{"formula": "the fourth transition state in the aqueous cleavage of the Si-O bond of Si(OSiH3)(OH)2-OSiH3 (a cluster model of SiO2) by water", "case": "4 further explicit waters, in pure water, associative path; at this point: Si-O breaks", "xc": "B3LYP-D4/C-PCM", "Si(central)–O(leaving) bond length [Å]": 2.220, "abs(ν_imag) [cm⁻¹]": 114}
{"formula": "reaction NiCp(NO)* → Ni(cyclo[CCHCHCHCH])(NO)* + H* on Ni-terminated δ-Ni2Si(100) (axes b < a < c) precovered with 13.4 Si per nm²", "case": "1.05 nm² cell", "xc": "optB88-vdW//rev-vdW-DF2", "remark": "the same calculation in rev-vdW-DF2 missed its lab check on clean surfaces' barriers; the surface itself rearranges", "ETS − E(gas-phase reactant) [eV]": -1.13}
{"formula": "Ge", "case": "S-vacancy complex (VGe–SGe), net spin 1 μB at charge -1 and 0 μB at charge -2", "xc": "DD-r2SCAN", "remark": "less sure for a partly filled level; depends on the cell's size; such barriers missed their lab check, and real ones can be far lower", "Marcus activation energy for electron capture by the defect in charge state -1 [eV]": 0.21}
{"formula": "second transition state in the aqueous cleavage of the Si-Si bond of Si(OH)3-Si(SiH3)2GeH3 (a cluster model of SiGe) by F⁻", "case": "3 further explicit waters, etchant at 1 mol/L, associative path; at this point: Si-Si breaks", "xc": "ωB97M-V/SMD//B3LYP-D4", "Si-Si Wiberg bond order (bond to the leaving group)": 0.36, "IAO atomic charge at the Si centre [e]": 1.84, "IAO charge q(Si) of the leaving atom [e]": -0.47}
{"formula": "aqueous cleavage of the Si-Si bond of Si(OH)3-SiH2PH2 (a cluster model of phosphorus-doped silicon) by water", "case": "3 further explicit waters, in pure water, an alternative to the lowest path found, associative path", "xc": "DLPNO-CCSD(T)/CBS//B3LYP-D4 plus ωB97M-V/SMD solvation", "remark": "this method missed its lab check", "Δ‡G at 25 °C (greatest increase from the reactants or any preceding local minimum) [kJ/mol]": 115.2}
{"formula": "reaction AlH3(N(CH3)3)* → AlH3* + N(CH3)3* on Al-terminated Al3Ta(110) precovered with 7.2 Cl per nm²", "case": "1.4 nm² cell", "xc": "harmonic transition-state theory on RPBE//rev-vdW-DF2", "remark": "the surface itself rearranges; an adsorbed state may be short-lived; the layer has a lower arrangement that the search missed; may include a further rebuilding of the surface; may be too fast, as any rise to the separated fragments isn't counted; further bonds break past the saddle", "200 °C forward rate constant, log10(k/s⁻¹)": 6.0, "300 °C forward rate constant, log10(k/s⁻¹)": 7.4, "400 °C forward rate constant, log10(k/s⁻¹)": 8.4}
{"formula": "bare (0001) surface of α-Al2O3", "case": "band of the umbrella of CH3 bonded to Si (3 modes per cell) at the reacting site after the step SiMe3Cl → SiMe3* + Cl*, 1.4 nm² cell", "xc": "r2SCAN+rVV10", "remark": "not checked against measurements; other bonds also changed, which the equation doesn't show; the product may have lower forms", "IR band intensity per simulation cell (electric field along the surface normal) [km/mol]": 21}
{"formula": "monoclinic HfO2, space group P21/c, anion-doped with nitrogen (3.12% of anion sites) and containing 1.56% compensating oxygen vacancies", "case": "clamped to the polar phase's (001) plane at 0% biaxial strain, in its own lowest orientation, Hf32O61N2 cell", "xc": "r2SCAN", "remark": "not checked against measurements", "minimum pseudocubic lattice parameter [Å]": 5.032, "bpc (apc ≤ bpc ≤ cpc) [Å]": 5.242, "length of the longest pseudocubic cell edge [Å]": 5.288}